Simulation summary

Crystal, Symmetry, Case, Functional, Remark, Work function Φ [eV]
cubic Mo, #229, "freestanding 0.22-nm-thick (110)-oriented thin film, 1 monolayer", RPBE on rescaled r2SCAN geometries, this method missed its lab check on elements' work functions; the relaxation wasn't fully converged, 4.91